r²SCAN gives the Ba-Co-Ir-Ga compound Ba2CoIrGa6 in R-3m a 4s orbital population per Ga atom (occupied states) of 1.3, a centroid of the occupied Ga 4s PDOS (E_F = 0) of -6.49 eV, a 4p orbital population per Ga atom (occupied states) of 2.2 and a centroid of the occupied Ga 4p PDOS (E_F = 0) of -3.16 eV. r2SCAN+U+rVV10 predicts that lithium manganese bromide (LiMnBr4) in P2/m has a 3d orbital population per Mn atom (occupied states) of 5.1, a centroid of the occupied Mn 3d PDOS (E_F = 0) of -3.95 eV, a 4p orbital population per Br atom (occupied states) of 5.5 and a centroid of the occupied Br 4p PDOS (E_F = 0) of -2.00 eV. r2SCAN+rVV10 gives K2PdTeSe in Imm2 a 5p orbital population per Te atom (occupied states) of 4.7, a mean energy of the filled tellurium 5p states measured from the valence band edge of -1.97 eV, a 4p orbital population per Se atom (occupied states) of 4.9 and a mean energy of the filled selenium 4p states measured from the valence band edge of -1.98 eV. r²SCAN gives sodium chromium neptunium nitride (Na3CrNp2N6) in C2/m a 2p orbital population per N atom (occupied states) of 3.9 and a mean energy of the filled nitrogen 2p states measured from the valence band edge of -2.62 eV. r²SCAN gives K3Cd2SbO6 in C2/m a 5p orbital population per Sb atom (occupied states) of 1.1, a mean energy of the filled antimony 5p states measured from the valence band edge of -3.71 eV, a 2p orbital population per O atom (occupied states) of 5.2 and a mean energy of the filled oxygen 2p states measured from the valence band edge of -1.82 eV. r²SCAN gives titanium iron carbide (Ti3FeC) in Cmcm a 3d orbital population per Ti atom (occupied states) of 2.9, a centroid of the occupied Ti 3d PDOS (E_F = 0) of -1.88 eV, a 3d orbital population per Fe atom (occupied states) of 6.8, a centroid of the occupied Fe 3d PDOS (E_F = 0) of -2.19 eV, a 2p orbital population per C atom (occupied states) of 3.4 and a centroid of the occupied C 2p PDOS (E_F = 0) of -3.43 eV. r2SCAN+rVV10 predicts that HgSbAs in R3m has a 4s orbital population per As atom (occupied states) of 1.8, a centroid of the occupied As 4s PDOS (E_F = 0) of -11.22 eV, a 4p orbital population per As atom (occupied states) of 3.5 and a centroid of the occupied As 4p PDOS (E_F = 0) of -3.89 eV. r2SCAN+rVV10 gives C22H34Co2N2O20 in P-1 a 2p orbital population per N atom (occupied states) of 3.1, a mean energy of the filled nitrogen 2p states measured from the valence band edge of -8.36 eV, a 1s orbital population per H atom (occupied states) of 0.5, a mean energy of the filled hydrogen 1s states measured from the valence band edge of -7.65 eV, a 3d orbital population per Co atom (occupied states) of 7.2 and a mean energy of the filled cobalt 3d states measured from the valence band edge of -1.96 eV.